Compound & System & Theory & Remark & Ground-state Bader charge of Al [e] & Final-state Bader charge of Al, including the core-hole charge [e] & Initial-state Al 2p3/2 CLS range over like atoms (max − min) [eV] \\
\hline
Al₂O₃(0001) (α phase, clean surface) & surface Al atom (bonded to 5 O; 1.6 Å below the adsorbate-free surface's top heavy atom; one of 2 alike) beside intact adsorbed MoOCl4, adsorbed at an areal density of 0.73/nm² & r2SCAN on r2SCAN+rVV10 geometries & partly dissociated, with a bond stretched by over 18%; a bond of the surface opens & 2.50 & 2.96 & 0.17 \\